r2SCAN, static, by perturbation theory predicts that HgGa4As4S (space group Cm, monoclinic) has a powder-averaged static d of 109.79 pm/V and a largest static d for like polarisations of 162.78 pm/V.